First-principles data

Formula	Space group	System	Functional	Remark	Activation energy of diffusion at a fixed vacancy concentration [eV]
cubic Mo3Al	Pm-3n	Re diffusion via vacancies, substituting for Mo, as a complex with a vacant Mo site	RPBE on r²SCAN geometries	the same calculation in r2SCAN missed its lab check; an upper bound	3.14
orthorhombic TiSi2	Cmcm	Ga diffusion via vacancies, substituting for Si, with an Si vacancy partner, cell setting a < c < b	r2SCAN	this method missed its lab check	0.94
MoN	Pnma	Ge migration by the vacancy mechanism, on Mo's site, paired with a vacancy of Mo, axes b < c < a	PBEsol on r²SCAN geometries	the same calculation in r2SCAN missed its lab check; the perfect host can distort, which makes this less sure; a structure wasn't relaxed in its final electronic state	2.26
tetragonal MoSi2	I4/mmm	Be diffusion via vacancies, substituting for Si, as a complex with a vacant Si site	RPBE on r²SCAN geometries	the same calculation in r2SCAN missed its lab check; may not be converged with the cell's size	0.96
hexagonal Ti2AlC	P63/mmc	Fe diffusion via vacancies, substituting for Al, as a complex with a vacant Al site	r2SCAN	this method missed its lab check	0.73
NbN	P-6m2	Cr migration by the vacancy mechanism, on Nb's site, paired with a vacancy of Nb	r2SCAN	this method missed its lab check	2.21
orthorhombic TiSi	Pnma	Cu diffusion via vacancies, on the Ti site, paired with a V_Ti, axes b < c < a	optB86b-vdW on r²SCAN geometries	the same calculation in r2SCAN missed its lab check	2.79
NiSi2	Fm-3m	Os migration by the vacancy mechanism, on Ni's site, paired with a vacancy of Ni	PBEsol on r²SCAN geometries	the same calculation in r2SCAN missed its lab check	4.40
ZrSi2	Cmcm	La migration by the vacancy mechanism, on Si's site, paired with a vacancy of Si, axes c < a < b	optB86b-vdW on r²SCAN geometries	the same calculation in r2SCAN missed its lab check	-0.38
tetragonal Ru2Al3	I4/mmm	K diffusion via vacancies, substituting for Ru, as a complex with a vacant Ru site	optB86b-vdW on r²SCAN geometries	the same calculation in r2SCAN missed its lab check; may not be converged with the cell's size	2.15
hexagonal TaB2	P6/mmm	Be diffusion via vacancies, substituting for Ta, as a complex with a vacant Ta site	r2SCAN	this method missed its lab check; the ideal crystal is unstable in this method	4.88
cubic ZrN	Fm-3m	Cd diffusion via vacancies, substituting for N, as a complex with a vacant N site	RPBE on r²SCAN geometries	the same calculation in r2SCAN missed its lab check	2.94
hexagonal NbSi2	P6222	Au diffusion via vacancies, substituting for Si, as a complex with a vacant Si site	optB86b-vdW on r²SCAN geometries	the same calculation in r2SCAN missed its lab check	0.62
tetragonal NbAl3	I4/mmm	Fe diffusion via vacancies, substituting for Al, as a complex with a vacant Al site	r2SCAN	this method missed its lab check	1.31
V2AlC	P63/mmc	Mn migration by the vacancy mechanism, on Al's site, paired with a vacancy of Al	optB86b-vdW on r²SCAN geometries	the same calculation in r2SCAN missed its lab check	0.97
Ti3SiC2	P63/mmc	Pd migration by the vacancy mechanism, on Si's site, paired with a vacancy of Si	RPBE on r²SCAN geometries	the same calculation in r2SCAN missed its lab check	0.73
orthorhombic Ni2Si	Pnma	In diffusion via vacancies, substitutional on the Ni site, paired with a Ni vacancy, b < a < c setting	optB86b-vdW on r²SCAN geometries	the same calculation in r2SCAN missed its lab check	0.97
HfN	Fm-3m	In migration by the vacancy mechanism, on Hf's site, paired with a vacancy of Hf	optB86b-vdW on r²SCAN geometries	the same calculation in r2SCAN missed its lab check	4.44
cubic OsAl	Pm-3m	Mn diffusion via vacancies, substituting for Os, as a complex with a vacant Os site	RPBE on r²SCAN geometries	the same calculation in r2SCAN missed its lab check; an upper bound	2.71
hexagonal WC	P-6m2	Be diffusion via vacancies, substituting for W, as a complex with a vacant W site	PBEsol on r²SCAN geometries	the same calculation in r2SCAN missed its lab check; may not be converged with the cell's size	2.53
cubic RuTi	Pm-3m	Os diffusion via vacancies, substituting for Ti, as a complex with a vacant Ti site	RPBE on r²SCAN geometries	the same calculation in r2SCAN missed its lab check; may not be converged with the cell's size; an upper bound	2.50
cubic RuSi	Pm-3m	La diffusion via vacancies, substituting for Ru, as a complex with a vacant Ru site	RPBE on r²SCAN geometries	the same calculation in r2SCAN missed its lab check; an upper bound	2.03
cubic TaC	Fm-3m	Sb diffusion via vacancies, substituting for C, as a complex with a vacant C site	r2SCAN	this method missed its lab check; may not be converged with the cell's size	3.53
hexagonal TaN	P-6m2	Sb diffusion via vacancies, substituting for Ta, as a complex with a vacant Ta site	optB86b-vdW on r²SCAN geometries	the same calculation in r2SCAN missed its lab check	3.22